Simulation summary

r2SCAN meta-GGA gives the neutral tellurium vacancy (V_{Te}) in Ge3SSeTe (P3m1, no. 156) (24-atom cell, from the pure elements) (remark: doubtful: it includes the strain energy of another functional's geometry) an E_f of 1.6 eV.
GGA-PBE predicts that the neutral oxygen vacancy (V_{O}) (next to 1 Ga and 3 In) in ScInGa2O6 (P-3m1, no. 164) (30-atom cell, from the pure elements) (remark: doubtful: it includes the strain energy of another functional's geometry) has an E_f of 4.0 eV.
PET-OMAD-S (machine-learned potential) gives the neutral scandium vacancy (V_{Sc}) in rock-salt scandium monocarbide (Fm-3m, no. 225) (54-atom cell, Sc-rich) an E_f of 7.8 eV.
PET-MAD-S 1.6 (machine-learned potential) predicts that the neutral tantalum vacancy (V_{Ta}) in TaWS2Se2 (P3m1, no. 156) (24-atom cell, from the pure elements) (remark: doubtful: it includes the strain energy of another functional's geometry) has an E_f of 4.5 eV.